DFT results

Q: What does HSE06 give for WMoTeSe3 (P-6m2)?
A: The ε∞ is 12.8, the index of refraction (n) is 3.58, the birefringence is 1.412, the sub-bandgap reflectance is 0.318 and the αel is 24.9 Å³ per formula unit.

Task: estimate the r²SCAN result for NaAsS2 (P21/c).
Answer: ω_max 430 cm⁻¹, ωLO,max at Γ 430 cm⁻¹, average phonon wavenumber 185 cm⁻¹, TD derived from the average phonon frequency 356 K, maximum phonon gap width Δω_max 54 cm⁻¹ and zero-point energy 34.5 meV atom⁻¹

Q: What does r²SCAN give for W2N (P6_3/mmc)?
A: The highest phonon energy ħω_max is 76 meV.

Task: estimate the r²SCAN+rVV10 result for NiBSe3 (C2/m) (calculated at 300 K).
Answer: frequency at 50% cumulative lattice thermal conductivity for 100 nm grains 72 cm⁻¹ and frequency at 90% cumulative lattice thermal conductivity for 100 nm grains 145 cm⁻¹

Q: What does r²SCAN+rVV10 give for TaCl4 (C2/m) (calculated at 600 K)?
A: The 100 × F_cubic/F_harmonic at classical thermal displacements is 23, the percentage of the inverse lifetime of heat-carrying phonons due to four-phonon collisions is 31 and the Wigner coherence term as a percentage of total κL is 10.

Q: What does r²SCAN+rVV10 give for BaMg2Se3 (Immm)?
A: The lattice vibrational free energy at 50 K is 27 meV atom⁻¹, the lattice vibrational free energy at 100 K is 22 meV atom⁻¹, the lattice vibrational free energy at 200 K is 0.0 meV atom⁻¹, the lattice vibrational free energy at 298 K is -34 meV atom⁻¹, the lattice vibrational free energy at 600 K is -180 meV atom⁻¹ and the lattice vibrational free energy at 1000 K is -433 meV atom⁻¹.

Task: estimate the r²SCAN+rVV10 result for BiSbSe3 (Pnma) (calculated at 300 K).
Answer: median vg of heat-carrying phonons along the κ_max direction 1.3 km s⁻¹ and median phonon lifetime (heat-carrying modes, κ_max direction) 12 ps

Task: estimate the r²SCAN result for Sr3MgIr2O9 (P-3m1).
Answer: DOS at the Fermi level (SOC included) 0.20 per eV per atom